First-principles data

- NiNb₂S₄Se₂ (space group No. 12), free-standing 2D crystal, 1L: GGA-PBEsol electronic density of states near the Fermi level (within about 0.2 eV) 0.191 states/eV per atom
- Ti2CrCo (space group P4/mmm), (110) surface, 4.2 Å film: GGA-PBEsol electronic density of states near the Fermi level (within about 0.2 eV) 1.224 states/eV per atom
- Y₆GaAs₂ (space group No. 189), (101̄0) surface, film thickness 13.6 Å: r²SCAN+SOC electronic density of states near the Fermi level (within about 0.2 eV) 1.042 states/eV per atom
- HgAsP (space group No. 156), (112̄0) surface, film thickness 10.5 Å: GGA-PBEsol electronic density of states near the Fermi level (within about 0.2 eV) 0.157 states/eV per atom
- BaPtZnIn (space group R3m), (11-20) surface, 4.5 Å film: vdW-DF3-opt2 electronic density of states near the Fermi level (within about 0.2 eV) 0.758 states/eV per atom
- ScZr2Au6 (space group C2/m), (010) surface, 23.0 Å film: r²SCAN electronic density of states near the Fermi level (within about 0.2 eV) 0.438 states/eV per atom
- La₅SiTe₄ (space group No. 87): TM electronic density of states near the Fermi level (within about 0.2 eV) 0.567 states/eV per atom
- SrNiGa₃ (space group No. 107), (100) surface, film thickness 10.7 Å: HSE12s (remark: doubtful) electronic density of states near the Fermi level (within about 0.2 eV) 0.456 states/eV per atom
- SrRh₂Zn, slab model of the (112̄0) surface, roughly 11 angstroms thick, using the ordered phase's crystallographic axes: r²SCAN electronic density of states near the Fermi level (within about 0.2 eV) 0.816 states/eV per atom
- tungsten digermanide (WGe₂) (space group No. 139): HSE electronic density of states near the Fermi level (within about 0.2 eV) 0.113 states/eV per atom
- SrAg₄ (space group No. 139): HSE electronic density of states near the Fermi level (within about 0.2 eV) 0.308 states/eV per atom
- Hf6CuZn5 (space group Immm), (001) surface, 13.8 Å film: r²SCAN electronic density of states near the Fermi level (within about 0.2 eV) 0.718 states/eV per atom